With r2SCAN, of the electrons alone, we obtain for Li2LuO4Tl [Pmc2_1] an optical index n of 2.090 and an optical birefringence of 0.160.

Calculations on Ca2O7Ta2 [P2_1] with r2SCAN, of the electrons alone, at long wavelengths yield an optical index n of 2.041 and an optical birefringence of 0.076.

Calculations on BeNa2O4Si [I-4] with r2SCAN, of the electrons alone, at long wavelengths yield an optical index n of 1.591 and an optical birefringence of 0.014.

With r2SCAN, of the electrons alone, at long wavelengths, we obtain for Cs2GeO3 [Cmcm] an optical index n of 1.701 and an optical birefringence of 0.045.

With r2SCAN, of the electrons alone, at long wavelengths, we obtain for Dy2PbS8Si2 [C2/c] an optical index n of 2.459 and an optical birefringence of 0.099.

With r2SCAN, of the electrons alone, at long wavelengths, we obtain for phase III KNO3 an optical index n of 1.473 and an optical birefringence of 0.200. Measurements on KNO3 (Pnma) find a refractive index of 1.335 (at 589 nm, lower of two listed indices). Measurements on KNO3 (orthorhombic nitre, Pnma) find a size of the birefringence of 0.17 (at 589 nm).

Calculations on KSe2Ta [P6_3/mmc] with r2SCAN, of the electrons alone yield an optical index n of 3.271 and an optical birefringence of 1.169.

Calculations on INaO3 [R3c] with r2SCAN, of the electrons alone, at long wavelengths yield an optical index n of 1.833 and an optical birefringence of 0.088. Measurements on INaO3 (orthorhombic, Pnma) find a refractive index of 1.63 (at 589 nm, middle principal value).

Calculations on AgO3Pa [R-3c] with r2SCAN, of the electrons alone, at long wavelengths yield an optical index n of 2.280 and an optical birefringence of 0.033.

Calculations on O6RbTeV [C2] with r2SCAN, of the electrons alone, at long wavelengths yield an optical index n of 2.122 and an optical birefringence of 0.135.

Calculations on CsHfLiTe3 [Cmcm] with r2SCAN, of the electrons alone yield an optical index n of 2.872 and an optical birefringence of 1.020.

Calculations on Rb2Sn2O3 [R-3m] with r2SCAN, of the electrons alone, at long wavelengths yield an optical index n of 2.107 and an optical birefringence of 0.162.

Calculations on Ba2HfO4 [I4/mmm] with r2SCAN, of the electrons alone, at long wavelengths yield an optical index n of 2.018 and an optical birefringence of 0.026.

Calculations on CsLuO2 [R32] with r2SCAN, of the electrons alone, at long wavelengths yield an optical index n of 1.778 and an optical birefringence of 0.010.

Calculations on Co2FeP6 [Pnnm] with r2SCAN, of the electrons alone, at long wavelengths yield an optical index n of 4.603 and an optical birefringence of 0.289.

With PBE, of the electrons alone, we obtain for Rb2Th2O5 [C2/m] an optical index n of 1.840 and an optical birefringence of 0.190.

Calculations on NaO6TeU [C2/m] with r2SCAN, of the electrons alone, at long wavelengths yield an optical index n of 2.234 and an optical birefringence of 0.229.

With r2SCAN, of the electrons alone, at long wavelengths, we obtain for Cd4KP3 [R-3m] an optical index n of 3.194 and an optical birefringence of 0.732.

With r2SCAN, of the electrons alone, at long wavelengths, we obtain for Cs3F6La [R-3] an optical index n of 1.457 and an optical birefringence of 0.002.

With r2SCAN, of the electrons alone, at long wavelengths, we obtain for Cs3F6Tl [Fm-3m] an optical index n of 1.506 and an optical birefringence of 0.000.

Calculations on N2Na2O5 [P1] with r2SCAN, of the electrons alone yield an optical index n of 1.475 and an optical birefringence of 0.234.

With r2SCAN, of the electrons alone, at long wavelengths, we obtain for ilmenite-type LiNbO3 [R-3] an optical index n of 2.037 and an optical birefringence of 0.386. Experiment gives LiNbO3 (R3c) a refractive index of 2.2 (at 1550 nm) and a size of the birefringence of 0.0919 (single crystal, at 600 nm).

With r2SCAN, of the electrons alone, at long wavelengths, we obtain for F3Sn [R-3] an optical index n of 1.620 and an optical birefringence of 0.045.

Calculations on BaS2Sb2Se2 [P-1] with r2SCAN, of the electrons alone, at long wavelengths yield an optical index n of 2.821 and an optical birefringence of 0.709.